First-principles data

With rev-vdW-DF2//r²SCAN+rVV10, we obtain for the reaction HBr(g) → Br(surface) + 1/2 H2(g) on initially bare Rh(100), after adsorbing 10.5 Br per nm² (1.15 nm² cell) (remark: r2SCAN+rVV10 missed its lab check; a rebuilt layer, which a real surface needn't reach; r2SCAN+rVV10's magnetism here may be an artefact) a mean reaction energy (from zero up to this coverage) of -1.11 eV.
With r²SCAN+rVV10, we obtain for the reaction 1/2 Br2(g) → Br(surface) on initially bare InP(110), after adsorbing 4.1 Br per nm² (1.47 nm² cell) (remark: this method missed its lab check on metals; a rebuilt layer, which a real surface needn't reach) a mean reaction energy (from zero up to this coverage) of -1.81 eV and a mean reaction energy (from 2.7 per nm² up to this coverage) of -1.80 eV.
Calculations on the reaction NH2(surface) + HF(g) → F(surface) + NH3(g) on GaN(10-10), with one NH2 on each top Ga and one H on each top N, after replacing 4.1 NH2 per nm² by F (0.99 nm² cell) with HSE06//r²SCAN+rVV10 (remark: not checked against measurements) yield a mean reaction energy (from zero up to this coverage) of -0.89 eV and a mean reaction energy (from 2.0 per nm² up to this coverage) of -0.78 eV.
Calculations on the reaction O(surface) + 2 HF(g) → 2 F(surface) + H2O(g) on reorganized form of the bare monoclinic ZrO₂ (001) facet after removal of 0.9 O/nm² and addition of 2 F in place of each (1.07 nm² supercell) with rev-vdW-DF2//r²SCAN+rVV10 (remark: not checked against measurements; a rebuilt layer, which a real surface needn't reach) yield a mean reaction energy (from zero up to this coverage) of -2.82 eV.
Calculations on the reaction HBr(g) → Br(surface) + 1/2 H2(g) on bare GaAs(110) following bromine adsorption, 3.0 × 10¹⁴ cm⁻² Br added (1.35 nm² supercell) with RPBE//r²SCAN+rVV10 (remark: r2SCAN+rVV10 missed its lab check on metals; a rebuilt layer, which a real surface needn't reach) yield a mean reaction energy (from zero up to this coverage) of -0.75 eV.
Calculations on the reaction HBr(g) → HBr(surface, split or whole) on TiO₂-terminated tetragonal SrTiO₃ (001), originally clean, after adsorbing 5.0 HBr per square nanometre (1.21 nm² supercell) with HSE06//r²SCAN+rVV10 (remark: not checked against measurements; a rebuilt layer, which a real surface needn't reach) yield a mean reaction energy (from zero up to this coverage) of -1.49 eV and a mean reaction energy (from 2.5 per nm² up to this coverage) of -1.30 eV.
Calculations on the reaction H(surface) + 1/2 Cl2(g) → Cl(surface) + 1/2 H2(g) on Cl-for-H exchanged 4H-SiC(0001̄) (3.1 per nm²) starting from one H on every top C (0.98 nm² supercell) with rev-vdW-DF2//r²SCAN+rVV10 (remark: r2SCAN+rVV10 missed its lab check on metals; on the hexagonally stacked one of this polytype's two terraces) yield a mean reaction energy (from zero up to this coverage) of -0.26 eV.
With r²SCAN+rVV10, we obtain for the reaction 1/2 H2(g) → H(surface) on Si(111):H (one H atop each top-layer Si atom) at an added H coverage of 10.4 per nm² (1.15 nm² supercell) (remark: this method missed its lab check on metals; a rebuilt layer, which a real surface needn't reach) a mean reaction energy (from 6.9 per nm² up to this coverage) of 0.07 eV.
With rev-vdW-DF2//r²SCAN+rVV10, we obtain for the reaction O(surface) + 2 HF(g) → 2 F(surface) + H2O(g) on initially bare α-MoO3(010), after replacing 5.4 O per nm² by 2 F each (1.29 nm² cell) (remark: not checked against measurements; a rebuilt layer, which a real surface needn't reach; the slab may be too thin) a mean reaction energy (from 3.1 per nm² up to this coverage) of -0.36 eV.
With r²SCAN+rVV10, we obtain for the reaction S(g) → S(surface) on Ag(111) slab, initially bare, with S surface coverage of 4.6 atoms per square nanometre (0.86 nm² supercell) (remark: this method missed its lab check; a rebuilt layer, which a real surface needn't reach) a mean reaction energy (from zero up to this coverage) of -3.82 eV.
Calculations on the reaction N(surface) + 3/2 Br2(g) → 3 Br(surface) + 1/2 N2(g) on reconstruction of the clean β-phase Si₃N₄ (0001) face, with 4.0 N removed per nm² and 3 Br put in place of each (1.50 nm² supercell) with rev-vdW-DF2//r²SCAN+rVV10 (remark: not checked against measurements; a rebuilt layer, which a real surface needn't reach; its edge-sharing tetrahedra may be unusually reactive) yield a mean reaction energy (from zero up to this coverage) of -3.38 eV.
With rev-vdW-DF2//r²SCAN+rVV10, we obtain for the reaction 1/2 Br2(g) → Br(surface) on W(110) slab, initially bare, with Br surface coverage of 14.2 atoms per square nanometre (0.85 nm² supercell) (remark: r2SCAN+rVV10 missed its lab check; a rebuilt layer, which a real surface needn't reach) a mean reaction energy (from zero up to this coverage) of -1.47 eV and a mean reaction energy (from 10.6 per nm² up to this coverage) of -0.03 eV.
Calculations on the reaction H(surface) + 1/2 F2(g) → F(surface) + 1/2 H2(g) on diamond(111), with one H on each top C atom, after replacing 9.1 H per nm² by F (0.88 nm² supercell) with r²SCAN+rVV10 (remark: this method missed its lab check on metals) yield a mean reaction energy (from zero up to this coverage) of -2.02 eV.
With RPBE//r²SCAN+rVV10, we obtain for the reaction F(g) → F(surface) on Au(100) slab, initially bare, with F surface coverage of 11.9 atoms per square nanometre (1.34 nm² supercell) (remark: r2SCAN+rVV10 missed its lab check; a rebuilt layer, which a real surface needn't reach) a mean reaction energy (from zero up to this coverage) of -2.39 eV.
Calculations on the reaction HF(g) → HF(surface, split or whole) on fluorinated α-Al2O3(0001), with 15.3 bridging F per nm², after adsorbing 5.8 HF per nm² (1.37 nm² cell) with rev-vdW-DF2//r²SCAN+rVV10 (remark: not checked against measurements; a rebuilt layer, which a real surface needn't reach) yield a mean reaction energy (from zero up to this coverage) of -0.72 eV and a mean reaction energy (from 4.4 per nm² up to this coverage) of -0.75 eV.
Calculations on the reaction 1/2 S2(g) → S(surface) on Ru(101̄0) slab, initially bare, with S surface coverage of 4.4 atoms per square nanometre (0.92 nm² supercell) with RPBE//r²SCAN+rVV10 (remark: r2SCAN+rVV10 missed its lab check; r2SCAN+rVV10's magnetism here may be an artefact) yield a mean reaction energy (from zero up to this coverage) of -2.98 eV and a mean reaction energy (from 2.2 per nm² up to this coverage) of -2.96 eV.
Calculations on the reaction HCl(g) → HCl(surface, split or whole) on initially bare Cu2O(111), after adsorbing 7.3 HCl per nm² (1.24 nm² cell) with rev-vdW-DF2//r²SCAN+rVV10 (remark: not checked against measurements; a rebuilt layer, which a real surface needn't reach) yield a mean reaction energy (from zero up to this coverage) of -1.39 eV and a mean reaction energy (from 4.8 per nm² up to this coverage) of -0.89 eV.
With rev-vdW-DF2//r²SCAN+rVV10, we obtain for the reaction Cl(g) → Cl(surface) on Si–Co–Si-terminated CoSi₂(111) dosed from the pristine state to 8.2 adsorbed Cl per nm² (1.10 nm² supercell) (remark: not checked against measurements) a mean reaction energy (from zero up to this coverage) of -3.50 eV.
Calculations on the reaction Cl(g) → Cl(surface) on bare AlN(101̄0) following chlorine adsorption, 13.0 × 10¹⁴ cm⁻² Cl added (0.93 nm² supercell) with HSE06//r²SCAN+rVV10 (remark: not checked against measurements; a rebuilt layer, which a real surface needn't reach) yield a mean reaction energy (from zero up to this coverage) of -2.48 eV.
With HSE06//r²SCAN+rVV10, we obtain for the reaction O(surface) + 2 HF(g) → 2 F(surface) + H2O(g) on initially bare hexagonal La2O3(0001), after replacing 7.5 O per nm² by 2 F each (1.20 nm² cell) (remark: not checked against measurements; a rebuilt layer, which a real surface needn't reach) a mean reaction energy (from zero up to this coverage) of -3.30 eV and a mean reaction energy (from 5.8 per nm² up to this coverage) of -3.31 eV.
Calculations on the reaction H2O(g) → O(surface) + H2(g) on 13.1 O atoms nm⁻² on initially bare Si₀.₅Ge₀.₅(100) with p(2×2) buckled dimers (1.23 nm² supercell) with HSE06//r²SCAN+rVV10 (remark: r2SCAN+rVV10 missed its lab check on metals; a rebuilt layer, which a real surface needn't reach; one random arrangement of the alloy) yield a mean reaction energy (from zero up to this coverage) of -1.40 eV.
Calculations on the reaction Br(g) → Br(surface) on bare ZrN(100) following bromine adsorption, 2.4 × 10¹⁴ cm⁻² Br added (0.84 nm² supercell) with rev-vdW-DF2//r²SCAN+rVV10 (remark: not checked against measurements) yield a mean reaction energy (from zero up to this coverage) of -3.97 eV.
Calculations on the reaction O(surface) + Br2(g) → 2 Br(surface) + 1/2 O2(g) on initially bare (110) surface of rutile GeO₂ after exchanging 2.8 oxygen atoms per square nanometer for 2 bromine atoms apiece (1.07 nm² supercell) with r²SCAN+rVV10 (remark: not checked against measurements; sensitive to the slab's thickness) yield a mean reaction energy (from zero up to this coverage) of 0.34 eV.
With rev-vdW-DF2//r²SCAN+rVV10, we obtain for the reaction H(g) → H(surface) on clean (100) surface of cubic TaN after uptake of 15.6 H atoms/nm² (0.77 nm² supercell) (remark: not checked against measurements; a rebuilt layer, which a real surface needn't reach; r2SCAN+rVV10's magnetism here may be an artefact; the slab may be too thin; the starting surface has a lower form) a mean reaction energy (from zero up to this coverage) of -2.75 eV.
With rev-vdW-DF2//r²SCAN+rVV10, we obtain for the reaction H2S(g) → S(surface) + H2(g) on originally adsorbate-free Ge(100) with buckled dimer rows in p(2×2) order, with 1.6 S nm⁻² added by adsorption (1.28 nm² supercell) (remark: r2SCAN+rVV10 missed its lab check on metals; a rebuilt layer, which a real surface needn't reach) a mean reaction energy (from zero up to this coverage) of -0.97 eV.
Calculations on the reaction NH3(g) → N(surface) + 3/2 H2(g) on rearranged bare C54-TiSi₂(001) carrying 5.1 adsorbed N per nm² (1.57 nm² supercell) with rev-vdW-DF2//r²SCAN+rVV10 (remark: not checked against measurements; a rebuilt layer, which a real surface needn't reach) yield a mean reaction energy (from zero up to this coverage) of -0.70 eV.
Calculations on the reaction 1/2 F2(g) → F(surface) on Ir(100) slab, initially bare, with F surface coverage of 0.9 atoms per square nanometre (1.18 nm² supercell) with r²SCAN+rVV10 (remark: this method missed its lab check) yield a mean reaction energy (from zero up to this coverage) of -2.97 eV.
With r²SCAN+rVV10, we obtain for the reaction 1/2 N2(g) → N(surface) on bare RuAl(110) following nitrogen adsorption, 12.0 × 10¹⁴ cm⁻² N added (1.00 nm² supercell) (remark: this method missed its lab check; a rebuilt layer, which a real surface needn't reach; r2SCAN+rVV10's magnetism here may be an artefact) a mean reaction energy (from 8.0 per nm² up to this coverage) of -0.66 eV.
Calculations on the reaction 1/2 Cl2(g) → Cl(surface) on Co(0001) slab, initially bare, with Cl surface coverage of 19.0 atoms per square nanometre (0.63 nm² supercell) with r²SCAN+rVV10 (remark: this method missed its lab check; a lower structure may exist; a rebuilt layer, which a real surface needn't reach) yield a mean reaction energy (from zero up to this coverage) of -1.78 eV and a mean reaction energy (from 14.3 per nm² up to this coverage) of -1.50 eV.
Calculations on the reaction OH(surface) + HF(g) → F(surface) + H2O(g) on α-quartz SiO2(10-10) with 7.6 vicinal silanols per nm², after replacing 5.3 OH per nm² by F (1.31 nm² supercell) with HSE06//r²SCAN+rVV10 (remark: not checked against measurements) yield a mean reaction energy (from zero up to this coverage) of -0.22 eV and a mean reaction energy (from 2.3 per nm² up to this coverage) of -0.23 eV.
Calculations on the reaction O(surface) + 1/2 S2(g) → S(surface) + 1/2 O2(g) on (111) surface of bixbyite Y₂O₃, initially bare, after O→S exchange of 0.5 per square nanometre (1.94 nm² supercell) with r²SCAN+rVV10 (remark: not checked against measurements) yield a mean reaction energy (from zero up to this coverage) of 1.32 eV.
With rev-vdW-DF2//r²SCAN+rVV10, we obtain for the reaction Cl(g) → Cl(surface) on initially bare Pd(111), after adsorbing 15.3 Cl per nm² (0.79 nm² cell) (remark: r2SCAN+rVV10 missed its lab check; a rebuilt layer, which a real surface needn't reach; its electronic state is in doubt; r2SCAN+rVV10's magnetism here may be an artefact) a mean reaction energy (from zero up to this coverage) of -2.50 eV.